## Bi2MgTe4 [R-3m, No. 166], hole transport
HSE06 with spin–orbit coupling results
Seebeck coefficient at 600 K and a carrier concentration of 1e+18 cm⁻³: 75 μV/K
Seebeck coefficient at 600 K and a carrier concentration of 1e+19 cm⁻³: 325 μV/K
Seebeck coefficient at 600 K and a carrier concentration of 1e+20 cm⁻³: 174 μV/K
Seebeck coefficient at 600 K and a carrier concentration of 1e+21 cm⁻³: 110 μV/K

## Ag2PO4 [I4/mmm, No. 139]
r²SCAN results
mean Ag on-site force constant: 107 N/m
mean P on-site force constant: 842 N/m
mean O on-site force constant: 291 N/m